Simulation summary

crystal, symmetry, theory, result
HfRh₂IrB, P4/mmm, r2SCAN, plasma frequency 0.88 eV; rms Fermi velocity 3.30 ×10⁵ m/s; resistivity times mean free path 236 ×10⁻¹⁶ Ω m²; lowest plasma frequency 0.81 eV; highest plasma frequency 1.02 eV; resistivity times mean free path along best axis 157 ×10⁻¹⁶ Ω m²
PbMgGeCl₆, P3̄1c, r²SCAN+rVV10, "electrons per atom (filled shells, Pb 6s) 2.0; band centre from the valence band top (filled shells, Pb 6s) -6.82 eV; electrons per atom (filled shells, Pb 6p) 1.2; electrons per atom (filled shells, Ge 4s) 2.0; band centre from the valence band top (filled shells, Ge 4s) -5.79 eV; electrons per atom (filled shells, Ge 4p) 1.5"
Y₂Ir₄GeSi₃, P4̄m2, r2SCAN, interband ε2 (3 eV) 12; interband ε2 (5 eV) 8.8
Sc₆MoAs₂, P6̄2m, r2SCAN, colour CIELAB (L*) 75; colour CIELAB (a*) 7; colour CIELAB (b*) 6; colour CIELAB (C*) 9
AuCrI₄, C2/c, r²SCAN+U+rVV10, formation energy -0.30 eV/atom
CuPdTe₃, P2₁/m, r²SCAN+rVV10, quadrupole coupling size (Pd) 5.39 MHz; highest NQR line (Pd) 1.43 MHz
Ta2RuPdSn2, I-42d, r2SCAN, shear modulus 70.7 GPa; Young's modulus 186 GPa; Poisson ratio 0.32; density 11.3 g/cm³; hydrostatic bulk modulus 171 GPa; universal anisotropy index 0.05
MgSeO3·6H2O, R3, r²SCAN+rVV10, "electrons per atom (filled shells, H 1s) 0.4; band centre from the valence band top (filled shells, H 1s) -6.77 eV; electrons per atom (filled shells, Se 4p) 2.1; band centre from the valence band top (filled shells, Se 4p) -4.15 eV; electrons per atom (filled shells, O 2p) 5.0; band centre from the valence band top (filled shells, O 2p) -3.27 eV"
ZnMoF₆, P3̄1c, r²SCAN+U, field gradient Vzz (Zn) -1.29 ×10²¹ V/m²; field gradient's asymmetry (Zn) 0.00; quadrupole coupling size (Zn) 3.80 MHz; highest NQR line (Zn) 1.14 MHz; field gradient Vzz (Mo) 16.9 ×10²¹ V/m²; field gradient's asymmetry (Mo) 0.00
Ca₃Pd₂Ga₇, R3̄m, r2SCAN, interband ε2 (3 eV) 10; interband ε2 (5 eV) 6.2
Ba₂BiGaO₆, Fm3̄m, r2SCAN, interband onset 0.42 eV; sunlight absorbed by an opaque piece 84 %; daylight through a 10 nm film 81 %; mean interband ε2 from 800 to 2500 nm 2.3
NaCa3RhO6, R-3c, r2SCAN, net magnetic moment 0.00 μB/atom
BaAu₂Zn₃, P6/mmm, r2SCAN, reflectance (450 nm) 66 %; reflectance (550 nm) 72 %; reflectance (633 nm) 75 %; reflectance (650 nm) 75 %
Ba₂CuAu₃Al₄, P4̄m2, r2SCAN, volume 22.3 Å³/atom
RbCdRhCl₆, P312, r²SCAN+rVV10 shifted to the HSE06 gap, refractive index at long wavelengths 1.80; electronic permittivity 3.25; refractive index at 589 nm 1.85; birefringence at long wavelengths 0.034; birefringence at 589 nm 0.041; Abbe number 24
TiSb3(PO4)6, R3, r²SCAN+U, elastic constant (C15) 4.2 GPa